Calculated properties

We ran r²SCAN on Sc2Mg2Ag3Zn in P-4m2 and found that its Im ε_inter at ħω = 0.5 eV is 78, its Im ε_inter at ħω = 0.75 eV is 45, its Im ε_inter at ħω = 1 eV is 28, its Im ε_inter at ħω = 1.25 eV is 18, its Im ε_inter at ħω = 1.5 eV is 10 and its Im ε_inter at ħω = 2 eV is 8.5.